First-principles data

## clean Mo(110), reaction HfCl4 → HfCl3* + Cl* at a full inhibitor layer of butylphosphonic acid (bound by BuPO3H2 → PC4H10O3* + ½ H2; 5.9 per nm²), less one molecule per cell,, at a gas pressure of 10 Pa, in a 1.54 nm² simulation cell
transition-state theory on rev-vdW-DF2//r2SCAN+rVV10 results
remark: not checked against measurements; a lower path may exist; an unconfirmed saddle; the product can fall back, so it assumes a further step that takes 1 s; the reference layer relaxed to a lower form; the top may be a constrained point on the way into the layer; with estimated vibrations
log10 of the net rate per site in s⁻¹ at 150 °C, ignoring competing reactions: -31.5
log10 of the net rate per site in s⁻¹ at 250 °C, ignoring competing reactions: -28.1
log10 of the net rate per site in s⁻¹ at 350 °C, ignoring competing reactions: -25.7

## AlAs, As-site C, -1 charge state, 1 × 10²⁰ defects per cm³, excluding phonon scattering by free carriers
HSE06 (partly with r2SCAN force constants) + T-matrix and Boltzmann transport results
remark: the same calculation in r2SCAN missed its lab check on dopants that give free carriers
avg. phonon-defect scattering rate (ΔM only, f = 0.5 THz): 0.011 ns⁻¹
avg. phonon-defect scattering rate (ΔM only, f = 1 THz): 0.17 ns⁻¹
avg. phonon-defect scattering rate (ΔM only, f = 1.5 THz): 0.90 ns⁻¹
avg. phonon-defect scattering rate (ΔM only, f = 2 THz): 3.0 ns⁻¹
avg. phonon-defect scattering rate (ΔM only, f = 3 THz): 21 ns⁻¹
avg. phonon-defect scattering rate (ΔM only, f = 4 THz): 63 ns⁻¹

## silanol-terminated SiO2(101) in the α-cristobalite structure, αOH = 4.9 OH/nm² (single silanols only), reaction O-H* + WF6 → O-WF5* + HF (first ligand exchange), lateral cell area of 1.63 nm²
transition-state theory on rev-vdW-DF2//r2SCAN+rVV10 results
remark: r2SCAN+rVV10 missed its lab check on barriers
log k (base 10, s⁻¹) referenced to the adsorbed state, T = 300 °C: 3.6
log k (base 10, s⁻¹) referenced to the adsorbed state, T = 400 °C: 4.6

## Nb (space group Im-3m, no. 229), Ga at a substitutional site
PBEsol + defect scattering theory results
dilute-limit defect resistivity per at.%: 4.66 μΩ cm per at.%

## one Au atom on free-standing monolayer 1H-MoS2 with a 21.8° tilt boundary of pentagons and heptagons, with S-S bonds
rev-vdW-DF2 on r2SCAN+rVV10 geometries results
remark: the same calculation in r2SCAN+rVV10 missed its lab check
Eb at the lowest-energy site, relative to the free atom (positive = bound): 1.60 eV
transition-state energy for penetration relative to the free atom: -0.40 eV
energy at the most stable site relative to an adatom on the pristine sheet: -0.71 eV
energy change from an adatom on the pristine sheet to the transition state for crossing the sheet: 0.50 eV

## Mn at the Σ5 (210)[001] symmetric tilt grain boundary in fcc Cu, substituting for Cu, 1.17 solute atoms per nm²
PBEsol + Landauer transport results
remark: the same calculation in r2SCAN missed its lab check on pure metals' clean boundaries; what a magnetic solute adds depends strongly on the functional; may not be converged
spin-up RA product: 0.298 fΩ m²
RA_↓: 0.466 fΩ m²

## TiO2(101) (anatase, initially bare) after HBr adsorption to a surface coverage of 7.8 per square nanometer, A = 1.16 nm² per surface cell
r2SCAN+rVV10 results
remark: a rebuilt layer, which a real surface needn't reach; from a provisional projection
⟨ICOHP⟩ of Br–Ti bonds, added Br bound to 1 Ti: -3.71 eV
ICOBI-derived mean bond order of Br–Ti bonds formed by added Br having 1 Ti in the first coordination shell: 0.86

## dissociative electron ionisation of an isolated ZrF3(NH2) molecule into ZrF3⁺, neutral NH2 and 2 outgoing electrons
PBE0-D3(BJ)//ωB97X-D3(BJ) results
remark: not checked against measurements
thermodynamic threshold (T = 0 K): 12.17 eV